Within r²SCAN shifted to the HSE06 gap, monoclinic Cs3CuF9Hg2 (space group #12) is found to have a threshold energy for direct absorption of 1 per micrometer of 3.66 eV, a calculated onset energy in excess of the band gap Eg of 1.00 eV, a threshold energy for direct absorption of 10 per micrometer of 4.60 eV, a 589 nm absorption coefficient due to k-conserving transitions of 0.00 per μm and an ideal solar cell efficiency for a 0.5 μm thick absorber with direct absorption only of 1.2 %.

Within r²SCAN shifted to the HSE06 gap with spin–orbit coupling, monoclinic LaNa2NpO6 (space group #14) is found to have a threshold energy for direct absorption of 1 per micrometer of 2.85 eV, a calculated onset energy in excess of the band gap Eg of 0.10 eV, a threshold energy for direct absorption of 10 per micrometer of 4.19 eV, a 589 nm absorption coefficient due to k-conserving transitions of 0.00 per μm and an ideal solar cell efficiency for a 0.5 μm thick absorber with direct absorption only of 6.1 %.

Within r²SCAN+rVV10 shifted to the HSE06 gap, triclinic C3H4ON2S (space group #2) is found to have a threshold energy for direct absorption of 1 per micrometer of 3.91 eV, a calculated onset energy in excess of the band gap Eg of 0.11 eV, a threshold energy for direct absorption of 10 per micrometer of 3.99 eV, a 589 nm absorption coefficient due to k-conserving transitions of 0.00 per μm and an ideal solar cell efficiency for a 0.5 μm thick absorber with direct absorption only of 0.1 %.

hexagonal lithium manganese borate (space group #174) was studied in r²SCAN+U shifted to the HSE06 gap, where its threshold energy for direct absorption of 1 per micrometer equals 5.06 eV, its calculated onset energy in excess of the band gap Eg equals 0.85 eV, its threshold energy for direct absorption of 10 per micrometer equals 6.25 eV, its 589 nm absorption coefficient due to k-conserving transitions equals 0.00 per μm and its ideal solar cell efficiency for a 0.5 μm thick absorber with direct absorption only equals 0.0 %.

Within r²SCAN+rVV10 shifted to the HSE06 gap, C10H10ClFN2OS (space group P-1) is found to have a threshold energy for direct absorption of 1 per micrometer of 3.71 eV, a calculated onset energy in excess of the band gap Eg of 0.03 eV, a threshold energy for direct absorption of 10 per micrometer of 3.88 eV, a 589 nm absorption coefficient due to k-conserving transitions of 0.00 per μm and an ideal solar cell efficiency for a 0.5 μm thick absorber with direct absorption only of 0.5 %.

Within r²SCAN+rVV10 shifted to the HSE06 gap, triclinic C7H4O2ClF (space group #2) is found to have a threshold energy for direct absorption of 1 per micrometer of 4.47 eV, a calculated onset energy in excess of the band gap Eg of 0.17 eV, a threshold energy for direct absorption of 10 per micrometer of 4.49 eV, a 589 nm absorption coefficient due to k-conserving transitions of 0.00 per μm and an ideal solar cell efficiency for a 0.5 μm thick absorber with direct absorption only of 0.0 %.

Within r²SCAN+U shifted to the HSE06 gap, orthorhombic AlLiMnO4 (space group #74) is found to have a threshold energy for direct absorption of 1 per micrometer of 4.21 eV, a calculated onset energy in excess of the band gap Eg of 0.27 eV, a threshold energy for direct absorption of 10 per micrometer of 4.43 eV, a 589 nm absorption coefficient due to k-conserving transitions of 0.00 per μm and an ideal solar cell efficiency for a 0.5 μm thick absorber with direct absorption only of 0.0 %.

γ-lithium boronitride was studied in r²SCAN shifted to the HSE06 gap, where its threshold energy for direct absorption of 1 per micrometer equals 5.06 eV, its calculated onset energy in excess of the band gap Eg equals 0.55 eV, its threshold energy for direct absorption of 10 per micrometer equals 5.45 eV, its 589 nm absorption coefficient due to k-conserving transitions equals 0.00 per μm and its ideal solar cell efficiency for a 0.5 μm thick absorber with direct absorption only equals 0.0 %.